Calculated properties

Calculations on Sb$_{2}$S$_{7}$ (space group P$\bar{1}$, No. 2) (-3% biaxial strain in the (001) plane, other dimensions held) with r²SCAN+D3(BJ) yield a calculated smallest direct gap of 1.310 eV. Calculations on Cr$_{2}$AgScO$_{8}$ (space group I$\bar{4}$m2, No. 119) (at 12 GPa) with HSE06 yield a calculated smallest direct gap of 1.443 eV and a hole mass (harmonic mean over directions) of 1.760 m_e. Calculations on AlRbSbH (space group P6$_{3}$mc, No. 186) with HSE06 yield a calculated smallest direct gap of 2.491 eV, a shear modulus (Hill average) of 18.58 GPa, a Young's modulus (Hill average) of 45.65 GPa, an elastic constant C11 of 65.55 GPa, an elastic constant C12 of 22.78 GPa and an elastic constant C13 of 10.97 GPa. With B3LYP, we obtain for Cd5Hg2STe6 (space group Cm) (+2.4% biaxial strain in the (001) plane) a calculated smallest direct gap of 1.071 eV. Calculations on C$_{3}$H$_{20}$N$_{4}$S$_{10}$ (space group Fmm2, No. 42) (at 1.5 GPa) with PBEsol+D3 yield a calculated smallest direct gap of 1.640 eV. With r²SCANh, we obtain for SnI3Br (space group Pmn21) a calculated smallest direct gap of 2.857 eV. With HSE06, we obtain for HfRb$_{4}$S$_{4}$ (space group I$\bar{4}$2m, No. 121) (at 2 GPa) a calculated smallest direct gap of 3.768 eV. With HSE06, we obtain for KRbCl$_{2}$F$_{12}$ (space group R$\bar{3}$, No. 148) a calculated smallest direct gap of 4.669 eV. Calculations on PbZrMg$_{2}$O$_{6}$ (space group R3, No. 146) with HSE06 yield a calculated smallest direct gap of 4.138 eV and a hole mass (harmonic mean over directions) of 2.097 m_e. With B1WC, we obtain for SnSbSe (space group Pnna, No. 52) (on the lattice of SnAsSe) a calculated smallest direct gap of 1.810 eV. With r²SCAN+D3(BJ), we obtain for InGa7Se7S (space group P3m1) (at 4.5 GPa) a calculated smallest direct gap of 1.445 eV. With vdW-DF-cx, we obtain for Na$_{3}$NO$_{3}$Se (space group R3c, No. 161) a calculated smallest direct gap of 2.579 eV.